{"compound": "Cu2HgO4", "space_group": "P-1", "method": "DFT (r2SCAN)", "energy cost of the most favourable interchange of two atoms of different species [eV]": 1.52}
{"compound": "GaAl4As5", "space_group": "I-4", "method": "a fit to the RPA's screening (on r2SCAN's bands)", "screening parameter [Å⁻¹]": 1.18}
{"compound": "Ti2V3CrB2C4", "space_group": "Amm2", "method": "DFT (PBEsol)", "shear elastic modulus [GPa]": 206, "Young's modulus [GPa]": 498}
{"compound": "RbGdIn8Ga2Te12", "space_group": "C2", "method": "hybrid DFT (HSE06)", "calculated Eg [eV]": 0.6}
{"compound": "SiC", "space_group": "P3", "method": "hybrid DFT (HSE06)", "calculated direct band gap [eV]": 3.29, "measured": "SiC (3C, F-43m): smallest direct gap = 6.0 eV (298 K)"}
{"compound": "Sc2Ga4O9", "space_group": "C2/m", "system": "(100) surface plane", "method": "the study of adsorption in HSE06 (starting from r2SCAN's structures)", "HSE06 adsorption energy of H2O [eV]": -0.58}
{"compound": "Ti3VC3N", "space_group": "Pmmm", "method": "DFT (r2SCAN)", "density [g cm⁻³]": 5.27, "decomposition energy (negative if stable) [meV per atom]": 23, "atomisation energy per atom [eV per atom]": 6.92, "electronic DOS g(EF) [per eV per atom]": 0.36}
{"compound": "NaBiTiO4", "space_group": "P21/c", "method": "r2SCAN+rVV10", "remark": "or more", "largest principal value of the conduction-band effective mass tensor [mₑ]": 50, "highest hole effective mass in any crystal direction [mₑ]": 50}